{"formula": "RbKCa2F6", "sg": "Fm-3m", "case": "+2% uniaxial strain along [001]", "xc": "r2SCAN+D4", "remark": "doubtful", "hole effective mass m_h* harmonically averaged over directions [m_0]": 3.757}